Calculated properties

## a shorted capacitor of polar (Pca21) Hf0.5Zr0.5O2 (001) between Mo(110) electrodes, 8 cation planes thick, ordered alloy, bcc Mo strained to fit the film, abrupt single-domain model, polarization counted from cubic fluorite, polarized from bottom to top, with one added H atom in the top electrode, one per 79 Å², neutral cell
r2SCAN+rVV10 results
remark: not checked against measurements
distance from the added H to the nearest Mo (after relaxation): 1.84 Å